Simulation summary

ZnTiB (No. 164) was studied in r²SCAN+rVV10, where its density of states N(E) averaged over approximately EF ± 0.2 eV equals 0.320 states/eV per atom.
LiMoOsAl (F-43m) was studied in mBEEF, where its density of states N(E) averaged over approximately EF ± 0.2 eV equals 0.104 states/eV per atom.
Within r²SCAN, V₂ZrScAs₂ (No. 107) is found to have a density of states N(E) averaged over approximately EF ± 0.2 eV of 0.418 states/eV per atom.
Co₅NbTi₄ (No. 123) was studied in LDA, where its density of states N(E) averaged over approximately EF ± 0.2 eV equals 1.441 states/eV per atom and its highest spin moment of any atom equals 0.023 μB.
MoV2N (C2/m) was studied in WC, where its density of states N(E) averaged over approximately EF ± 0.2 eV equals 0.757 states/eV per atom and its average band velocity magnitude at EF equals 3.590 10⁵ m/s.
NbTaCN (No. 25) (on the lattice of TaWCN) was studied in r²SCAN, where its density of states N(E) averaged over approximately EF ± 0.2 eV equals 0.478 states/eV per atom, its average band velocity magnitude at EF equals 4.095 10⁵ m/s, its direction-averaged Drude plasma frequency equals 4.793 eV and its ρ × λ (directional average) equals 9.939 10⁻¹⁶ Ω m².
Within AM05, Ba3MgAg2 (P4/mmm) is found to have a density of states N(E) averaged over approximately EF ± 0.2 eV of 0.942 states/eV per atom.
Within MS2, hcp Ru is found to have a density of states N(E) averaged over approximately EF ± 0.2 eV of 0.787 states/eV per atom and an average band velocity magnitude at EF of 6.561 10⁵ m/s.
Within HSE06, NbMoPd (P4/nmm) is found to have a density of states N(E) averaged over approximately EF ± 0.2 eV of 0.486 states/eV per atom, a Voigt–Reuss–Hill shear modulus of 79.44 GPa, a polycrystalline Young's modulus (Hill) of 213.6 GPa, an elastic stiffness coefficient c11 of 344.8 GPa, an elastic stiffness coefficient c12 of 194.0 GPa and an elastic stiffness coefficient c13 of 166.6 GPa.
Within LDA, PtIr (No. 166) is found to have a density of states N(E) averaged over approximately EF ± 0.2 eV of 1.284 states/eV per atom and an average band velocity magnitude at EF of 5.043 10⁵ m/s.
Ga₅CuY (No. 123) was studied in vdW-DF-C09, where its density of states N(E) averaged over approximately EF ± 0.2 eV equals 0.386 states/eV per atom.
Within r²SCAN, Cu3AuAl4 (P4/mmm) (on the lattice of Rh3AuAl4) is found to have a density of states N(E) averaged over approximately EF ± 0.2 eV of 0.257 states/eV per atom.
LuPb (Cmcm) (on the lattice of ScPb) was studied in HISS, where its density of states N(E) averaged over approximately EF ± 0.2 eV equals 0.350 states/eV per atom and its average band velocity magnitude at EF equals 7.018 10⁵ m/s.
Within AM05, A15 W (remark: doubtful) is found to have a density of states N(E) averaged over approximately EF ± 0.2 eV of 0.361 states/eV per atom.
Within BEEF-vdW, Sc₃Si₂ (No. 127) is found to have a density of states N(E) averaged over approximately EF ± 0.2 eV of 1.040 states/eV per atom.
Within LDA, ZrV2Al2 (P4/mbm) (on the lattice of ZrTi2Al2) is found to have a density of states N(E) averaged over approximately EF ± 0.2 eV of 1.050 states/eV per atom.